Task: estimate the DFT (PBEsol) result for the cubic CrRh3 (311) surface (space group No. 221) (6.8 Å thick film).
Answer: average nearest-neighbour interatomic distance 2.502 angstrom, distance between the top and bottom atomic planes of the slab 5.393 angstrom and minimum interatomic distance 2.395 angstrom

Q: What does TM give for a two-dimensional crystal of monoclinic CoTeI (space group No. 12) (3-layer stack)?
A: The VBM depth below vacuum is 4.81 eV.

Task: estimate the HSE06 hybrid DFT result for Ni5Co3Cu3 (space group Cm).
Answer: average DOS within approximately ±0.4 eV of the Fermi level 0.274 states/eV per atom, spin polarization near the Fermi level -23.62 % and highest spin moment of any atom 2.209 μ_B

Q: What does r2SCAN meta-GGA give for V_Ga⁰ (next to 4 P) in orthorhombic Ga4NP2Sb (space group No. 25) (calculated in a cell of 32 atoms)?
A: The average outward breathing displacement of the defect's nearest neighbours is -0.226 angstrom and the max. displacement of host atoms is 0.384 angstrom.

Q: What does r2SCAN+D3(BJ)-ATM give for a neutral In vacancy (9-fold site) in In5Ga2Sn4 (space group C2/m) (33-atom cell)?
A: The average DOS within approximately ±0.4 eV of the Fermi level is 0.443 states/eV per atom.

Q: What does r2SCAN meta-GGA give for orthorhombic Mg2LaPd (space group No. 63)?
A: The V/N is 23.8 A^3/atom.

Task: estimate the r2SCAN+D4 result for the (10-10) surface of wurtzite CdSe (space group P63mc) (3.7 Å film).
Answer: CBM depth below vacuum 3.71 eV
As measured, CdSe (P63mc) has an electron affinity of 4.95 eV (approximate value).

Q: What does r2SCAN meta-GGA give for a (100)-oriented slab of Ir3Co (roughly 8 Å in thickness, outermost Co sites occupied by Fe) (remark: doubtful)?
A: The spin polarization near the Fermi level is -6.70 %.

Q: What does SevenNet-0 (machine-learned potential) give for hexagonal Pd3Ni3Ge2Si (space group No. 189) (remark: doubtful: it relaxed to a cell whose proportions differ from the given one's by over 8%)?
A: The GH is 40.90 GPa, the Hill Young's modulus EH is 113.5 GPa, the c11 is 218.4 GPa, the c12 is 138.8 GPa, the c13 is 145.1 GPa and the c33 is 209.6 GPa.

Q: What does rVV10 give for monoclinic ZrVSnSe6 (space group No. 8)?
A: The formation energy from the elements is -0.69 eV atom⁻¹.

Task: estimate the optPBE-vdW result for the orthorhombic ZrRuAl (100) surface (space group No. 63) (8.2 Å thick film) (remark: doubtful: it includes the strain energy of another functional's geometry).
Answer: surface energy γ 1.98 J/m2

Task: estimate the MACE-MPA-0 (machine-learned potential) result for monoclinic CdHgZn6Te3Se5 (space group No. 8).
Answer: formation energy from the elements -0.53 eV atom⁻¹